Q: What does optB88-vdW//rev-vdW-DF2 give for Zn(C₂H₅)Cl* dissociation to Zn(C₂H₅)* + Cl* at the (111) surface of rhodium (remark: the same calculation in rev-vdW-DF2 missed its lab check; no saddle, as the path falls straight to the products; a reactant or product has no intact minimum)?
A: The apparent barrier along the proposed path, referenced to the gas-phase reactant is -1.78 eV.

Task: estimate the scalar-relativistic MP2 result for a pair of neutral Xe and Ir atoms in vacuum (lowest electronic state found, head-on collision, by centre-of-mass energy) (remark: not checked against measurements; lacks spin-orbit coupling, which matters here).
Answer: r_min(E = 1 eV) 2.144 Å, r_min(E = 3 eV) 1.996 Å, r_min(E = 10 eV) 1.787 Å, r_min(E = 30 eV) 1.550 Å and r_min(E = 100 eV) 1.277 Å

Q: What does RPBE//r2SCAN+rVV10 give for the etch step *ZrF4 + HCl(g) → *ZrF4-Cl + H (on 1 O) (HCl splitting its H-Cl bond) on fluorinated monoclinic ZrO2(-111), with 18.0 F per nm² (at a site with one Zr that starts bonded to O at 1.97, O at 1.99, O at 2.24, F at 2.02, F at 2.07, F at 2.16 and F at 2.36 Å, 1.33 nm² cell) (remark: not checked against measurements; a lower path may exist; the product is barely a minimum; the saddle may be that of another motion; the surface is metastable, as it has a lower form)?
A: The ΔE‡_rev is -0.01 eV.

Task: estimate the harmonic transition-state theory on rev-vdW-DF2 result for the splitting of surface-bound NH into adsorbed hydrogen and nitrogen atoms on Si-terminated tetragonal MoSi₂(112) (remark: this method missed its lab check on barriers; the surface itself rearranges).
Answer: log10 of the reverse rate constant in s⁻¹ at 300 °C, per site at unit coverages 2.1

Task: estimate the r2SCAN meta-GGA result for non-polar orthorhombic (Pbcn) Hf0.5Zr0.5O2 with In on 3.12% of the cation sites and Ta on 3.12% of the cation sites (stress-free, one quasi-random Hf15Zr15InTaO64 cell) (remark: not checked against measurements).
Answer: energy difference from the polar Pca2_1 phase, E − E(Pca2_1) 33.6 meV per formula unit

Q: What does r2SCAN meta-GGA give for a vacancy of Hf in HfO2 [Pca21] (net spin 0 μB at charge 0 and 1 μB at charge -1) (remark: the same atoms are lower as another defect; a lower electronic state was found; such energies were too low in their lab check)?
A: The vertical emission energy for radiative electron capture at charge state 0 is 0.41 eV and the vertical hole photoionization energy of the defect in charge state 0 is 4.53 eV.

Task: estimate the r2SCAN+rVV10 result for rock salt Al0.83Sc0.17N with compensating vacancies on 4.17% of the cation sites and compensating vacancies on 4.17% of the N sites (stress-free, one quasi-random Al38Sc8N46 cell).
Answer: mean Bader net atomic charge on aluminum 2.53 e, mean Bader net atomic charge on scandium 1.88 e and mean Bader net atomic charge on nitrogen -2.41 e

Q: What does r2SCAN+rVV10 give for atomic O adsorbed on bare tetragonal SrTiO3(001), TiO2-ended (coverage 0.83 per nm²) (remark: the real surface's reconstruction is left out)?
A: The length of the shortest adsorbate-to-surface O-Ti bond is 1.89 Å and the shortest interfacial O–O bond (adsorbate–surface) is 1.45 Å.

Q: What does r2SCAN-D4//ωB97X-D3(BJ) give for the gas-phase ion-pair formation e⁻ + HfPhCl3 → HfPhCl2⁺ (rearranged) + Cl⁻ + e⁻ (remark: not checked against measurements)?
A: The thermochemical threshold at 0 K is 8.42 eV.

Task: estimate the transition-state theory on r2SCAN+rVV10 result for the reaction O-H* + Ru(C6H6)(chd) → O-Ru(C6H6)(chd·H)* (Ru(C6H6)(chd) = (benzene)(1,3-cyclohexadiene)ruthenium) at a full inhibitor layer of (dimethylamino)trimethylsilane (bound by SiMe3(NMe2) + H* → SiC3H9* + C2H7N; 2.8 per nm²), less one molecule per cell, on amorphous SiO₂ surface bearing 4.1 OH groups per nm² (1.45 nm² cell, gas at 10 Pa) (remark: not checked against measurements; an unconfirmed saddle; one patch of a glass that a learned potential made; the slab has a lower form; with estimated vibrations).
Answer: activation energy for reaction out of the adsorbed state from the Arrhenius equation at 250 °C 1.33 eV, log10 of the frequency factor for reaction of the adsorbed molecule in s⁻¹ at 250 °C 12.5, log k (base 10, k in s⁻¹) for the surface reaction from the adsorbed state at 250 °C -0.3, log10 of the reverse rate constant in s⁻¹ at 250 °C 7.2 and log10 of the forward turnover frequency in s⁻¹ at 250 °C, neglecting the reverse reaction -8.3

Task: estimate the HSE06 hybrid DFT result for a near-interface C dangling bond with three Si back-bonds at SiO₂/4H-SiC(1-100) (1.4 Å into the 4H-SiC from interface 2) (remark: one site in one model).
Answer: total spin magnetization in charge state 0 1 μB, nearest-neighbor distance of the C atom, to Si, charge state 0 1.842 Å, Q(C) from IAO analysis, charge state 0 -0.83 e and largest atomic Hirshfeld spin population, on C, charge state 0 0.60 μB

Q: What does rev-vdW-DF2//r2SCAN+rVV10 give for the reaction [O]* + Mo(CO)6 → [O]Mo(CO)5* + CO at a full inhibitor layer of butanoic acid (bound by nPrCOOH → C4H7O* + O* + ½ H2; 3.9 per nm²) on clean Mo(110) (1.54 nm² cell) (remark: not checked against measurements; the separated products may be too high)?
A: The reaction energy from the separated reactants to the separated products is 1.06 eV.

Task: estimate the LAK on r2SCAN geometries result for Sn-doped GaN (P63mc, 1.39% of Ga sites substituted, 6.1×10²⁰ cm⁻³) (periodic array of neutral dopants, at the undoped r2SCAN lattice, no spin-orbit coupling) (remark: not checked against measurements).
Answer: free-electron-to-donor ratio n/ND 1

Task: estimate the scalar-relativistic Hartree-Fock result for a pair of neutral Be and Cr atoms in vacuum (lowest electronic state found, relative to the separate atoms) (remark: not checked against measurements).
Answer: E_int at R = 0.3 Å 900.6 eV, E_int at R = 0.35 Å 616.9 eV, E_int at R = 0.4 Å 439.9 eV, E_int at R = 0.45 Å 325.1 eV, E_int at R = 0.5 Å 246.9 eV and E_int at R = 0.6 Å 147.9 eV

Q: What does r2SCAN+rVV10 give for the reaction B-O + H2 → B-H + H-O of one molecule with one B-O bond in BPSG oxide with atomic ratios B/Si = 3/14 and P/Si = 2/14 (simulation cell Si₂₈B₆P₄O₇₅) (at one 1.37 Å bond picked for a low transition state, with the attacked B bonded to 3 O, and the leaving O to 1 B and 1 Si at an angle of 129° to the bond) (remark: this method missed its lab check on reaction energies; the glass is a bond-switching model)?
A: The ΔGr (T = 25 °C, pi = 1 bar for every gas) is 1.01 eV, the ΔGr (T = 400 °C, pi = 1 bar for every gas) is 1.50 eV and the ΔGr (T = 900 °C, pi = 1 bar for every gas) is 2.17 eV.

Task: estimate the rev-vdW-DF2 result for Te vacancy filled by CO in a freestanding 2H-MoTe₂ monolayer.
Answer: lowest-energy charge state for a mid-gap Fermi level 0.00 e

Task: estimate the one-shot HSE06 on r2SCAN+rVV10 orbitals and geometries result for a free-standing (011) film of 5 cation layers cut from polar orthorhombic (Pca21) Hf0.5Zr0.5O2 (polar axis c, Hf and Zr in alternate planes, bare) (remark: this method missed its lab check; it may have no barrier to the lower form; only metastable; the k-mesh can miss a band edge).
Answer: ionisation potential from the bulk valence band maximum at the positively polarised face 6.36 eV and bulk-based ionization potential (IP) of the negative polar face 7.79 eV

Task: estimate the r2SCAN+rVV10 result for isolated Cu atom on substrate-free 1H-WS₂ single layer with a same-side S vacancy pair on nearest-neighbour sites of the upper face (at the transition state for passing through).
Answer: out-of-plane position relative to the sheet centre plane -0.21 Å, Bader charge of Cu 0.00 e, Hirshfeld-partitioned spin magnetization on Cu 0.12 μB, total magnetic moment 1 μB, shortest Cu–S distance d_min 2.19 Å and shortest Cu–W distance d_min 2.33 Å

Task: estimate the DD-RSH-CAM result for Ca on Sn's site in Zn2SnO4 [P4122].
Answer: closest calcium–oxygen distance, charge state -1 2.19 Å, displacement of Ca from the lattice site in charge state -1 0.05 Å, closest calcium–oxygen distance, charge state -2 2.21 Å and displacement of Ca from the lattice site in charge state -2 0.07 Å

Q: What does rev-vdW-DF2 give for the reaction HfI3* → HfI2* + I* on Si-terminated HfSi(210) (axes b < c < a) (remark: this method missed its lab check; the top lies below the separated reactants or products)?
A: The activation energy (Ea) relative to the adsorbed reactant state is 0.52 eV.

Task: estimate the ωB97M-V/SMD//B3LYP-D4 result for the third intermediate in the aqueous cleavage of the Si-N bond of Si(NH2)2(OH)-NHSiH3 (a cluster model of silicon nitride) by NH3 (3 further explicit waters, etchant at 1 mol/L, associative path; at this point: adduct).
Answer: WBI of the Si–N bond to the leaving group 0.37, partial charge on the central Si from IAO population analysis 1.71 e and IAO atomic charge on the departing N atom -0.93 e

Task: estimate the r2SCAN-D4//PBE0-D3(BJ) result for the gas-phase reaction P(NMe2)3 + HF → PF(NMe2)2 + HNMe2 (remark: not checked against measurements; the barrier from the reactants' complex may be much higher).
Answer: one-step enthalpic barrier at 298 K, measured from the isolated reactants 43.4 kJ/mol

Q: What does RPBE on r2SCAN geometries give for amorphous Ni₅₅W₄₅ with one added Mo atom (relaxed from the largest voids, mean over sites) (remark: not checked against measurements; a learned potential made the glass; other atoms move most in some hops)?
A: The transition-state solution energy for the easiest hop, relative to bulk molybdenum is 2.70 eV.

Q: What does RPBE//rev-vdW-DF2 give for loss of one H atom from adsorbed CH₃NH to the surface, forming CH₂NH* and H*, on Si-terminated Mo₅Si₃(110) (remark: not checked against measurements)?
A: The reaction energy with each species adsorbed separately is 0.23 eV.

Task: estimate the r2SCAN + Boltzmann transport result for the fcc Cu(111) surface with an added Cu layer whose lattice sites are randomly filled to a coverage of 0.25 ML (mean of 2 samples, 89 Å² surface cell) (remark: this method missed its lab check).
Answer: diffuse scattering fraction 1 - p (0 for specular scattering) 0.531 and thickness-normalized surface resistivity contribution, Δρ·t per surface, thick film 6.19 μΩ cm nm

Q: What does r2SCAN-D4/SMD//B3LYP-D4 give for the aqueous oxidation of the Si-Si bond of Si(OH)-Si at a corner of a ten-atom cage cut from silicon and capped with H, as on a (111) face (a cluster model of silicon) by peracetic acid (3 further explicit waters, etchant at 1 mol/L, multistep oxidation) (remark: this method missed its lab check)?
A: The ΔG(separated reactants → reactant complex) at 25 °C is 15.2 kJ/mol, the Gibbs free energy of the first transition state (Si-O bond formation and 2 H transfers) relative to the separated reactants at 25 °C is 64.6 kJ/mol, the Gibbs energy of the addition intermediate at 25 °C measured from the isolated reactants is 65.6 kJ/mol, the G_rel of TS2 (Si–O formation, Si–Si and O–O scission, 25 °C, zero at isolated reactants) is 51.6 kJ/mol and the Gibbs free energy of the product complex relative to the separated reactants at 25 °C is -470.1 kJ/mol.

Task: estimate the r2SCAN+rVV10 result for an N atom (bonded to 2 H and C, and to Ru of the surface; donating 2 H bonds to O) of intact adsorbed tBuNH2 on 0.25 ML O(hcp)/Ru(0001)-(2×2) (coverage 0.99 per nm²).
Answer: bonded N–H distance 1.02 Å, bonded N–C distance 1.51 Å, N–Ru(surf) bond length 2.25 Å, min. donated HB length (H···O) 2.24 Å and z coordinate relative to the highest non-hydrogen atom of the slab without adsorbate 1.1 Å

Task: estimate the B3LYP-D4/C-PCM result for the third transition state in the aqueous cleavage of the Ge-N bond of Ge(OH)3-NH2 (a cluster model of the oxidised surface of a nitride of Ge) by F⁻ (3 further explicit waters, etchant at 1 mol/L, associative path; at this point: H transfer).
Answer: Ge-N bond distance (bond to the leaving group) 2.071 Å and magnitude of the unstable-mode frequency 677 cm^-1

Task: estimate the CCSD(T)//ωB97X-D3(BJ) result for the gas-phase dissociation SrCp → Sr + Cp (remark: not checked against measurements).
Answer: ΔE_diss(0 K) 2.98 eV

Q: What does HSE06 hybrid DFT give for H on Se's site in free-standing monolayer PdSe2 (pentagonal)?
A: The lowest-energy charge state for a mid-gap Fermi level is 0.00 e, the highest accessible stable charge state q is 1 e and the q_min (stable charge states) is -1 e.

Q: What does r2SCAN+rVV10 on rev-vdW-DF2 geometries give for an ordered monolayer of the sulfonic acid C6H6O3S (R-SO3H → RSO3* + H*, R = phenyl, H* on a surface anion) on anatase-type TiO₂ with a clean exposed (101) plane (3.45 molecules per nm², 2 per cell) (remark: not checked against measurements)?
A: The average reaction energy per adsorbate (uncoated surface and gas as reference, negative = favourable) is -2.14 eV.

Q: What does r2SCAN+rVV10 give for Al(111) slab, initially bare, with S surface coverage of 1.2 atoms per square nanometre (0.83 nm² cell)?
A: The mean q_Bader of added S (fcc hollow, bonded to 3 Al) is -1.65 e and the mean bond length d_S–Al of an fcc-site S adatom bonded to 3 Al is 2.336 Å.